[r2SCAN meta-GGA] Ti3Cr2Si3 in P63/mcm: imaginary part of the dielectric constant due to interband transitions at 3 eV = 14, imaginary part of the dielectric constant due to interband transitions at 5 eV = 8.5
[r2SCAN meta-GGA] Ca2PdSn in Amm2: imaginary part of the dielectric constant due to interband transitions at 3 eV = 6.7, imaginary part of the dielectric constant due to interband transitions at 5 eV = 4.8